compound & symmetry & case & theory & V/N [Å^3/atom] \\
\hline
Co$_6$TiSi$_4$ & P-6m2 & at 8 GPa & DFT-PBEsol & 11.1 \\
Na2MgHgF6 & R3 & R3 order with 100% unlike pairs & DFT-r2SCAN & 13.2 \\
Nb$_2$Ti$_3$Si$_4$ & P2$_1$/c & - & DFT-PBEsol & 14.8 \\
BaAg$_2$SiSe$_2$Te$_2$ & Fmm2 & uniaxial [001] strain of +2% & DFT-r2SCAN & 29.5 \\